According to harmonic transition-state theory on r²SCAN+rVV10//rev-vdW-DF2, the reaction Rh(CH2CHCHCH2)(Cp)* → Rh(cyclo[CCHCHCHCH])(CH2CHCHCH2)* + H* on Rh(111) precovered with 7.6 CO per nm² (surface cell area 1.57 nm²) (remark: the same calculation in rev-vdW-DF2 missed its lab check on clean surfaces' barriers; the barrier may be too low, as DFT didn't follow the whole path; the slab's lower magnetic state isn't used; may be too fast, as any rise to the separated fragments isn't counted) has a log10 of the reactive sticking coefficient at 300 °C, neglecting site blocking by the layer of 0.0.

According to harmonic transition-state theory on r²SCAN+rVV10//rev-vdW-DF2, H2(ads) → 2 H(ads) on Ir(111) covered with 7.8 NH nm⁻² (surface cell area 1.03 nm²) (remark: the same calculation in rev-vdW-DF2 missed its lab check on clean surfaces' barriers; the layer has a lower arrangement that the search missed; the barrier may be too high, as the path starts above the reactants' lowest state; counts from the reactant's rearranged layer; the top may be too high, as its layer is in a higher form than the reactant's; the saddle is mainly another motion than the bond's breaking) has a log10 of the reactive sticking coefficient at 300 °C, neglecting site blocking by the layer of -4.9.

According to harmonic transition-state theory on rev-vdW-DF2, HCOOH* → HCOO* + H* on Cp-precovered Ru(0001) (1.3 Cp/nm²) (surface cell area 1.59 nm²) (remark: this method missed its lab check on clean surfaces' barriers; any barrier to entering the layer is left out) has a log10 of the reactive sticking coefficient at 300 °C, neglecting site blocking by the layer of 0.0.

According to harmonic transition-state theory on optB88-vdW//rev-vdW-DF2, the reaction (CH3)2NNH2* → CH3N(CH2)NH2* + H* on Mo(110) precovered with 8.0 Cl per nm² (1.12 nm² cell) (remark: the same calculation in rev-vdW-DF2 missed its lab check on clean surfaces' barriers; the barrier may be too high, as the path starts above the reactants' lowest state; may be too fast, as any rise to the separated fragments isn't counted) has a log10 of the reactive sticking coefficient at 300 °C, neglecting site blocking by the layer of -10.6.